Simulation summary

When SrLa2Ni4Ga2 (space group C2/m) is calculated with r²SCAN, the nearest neighbours (Ni–Ga) is 2.39 Å, the nearest neighbours (Sr–Ni) is 2.92 Å and the nearest neighbours (La–Ni) is 2.94 Å.
We ran r2SCAN+U on Cs2UCl6 (space group P-3m1) and found that its mean Bader basin volume (Cs) is 38.9 Å³, its mean Bader basin volume (U) is 18.8 Å³ and its mean Bader basin volume (Cl) is 34.0 Å³.
We ran r²SCAN on Ag6S2F3 (space group P-1) and found that its elastic constant (C44) is 2.7 GPa, its elastic constant (C55) is 11.8 GPa, its elastic constant (C66) is 8.1 GPa, its elastic constant (C14) is -4.7 GPa, its elastic constant (C15) is -12.0 GPa and its elastic constant (C16) is -6.1 GPa.
We ran r2SCAN+rVV10 on Ca$_{2}$Cl$_{8}$NaPb (space group P2/m) and found that its electron mass (at 15° from [101]) is 6.4 m_e, its electron mass (at 18° from [10−1]) is 8.5 m_e and its electron mass (along b) is 9.6 m_e.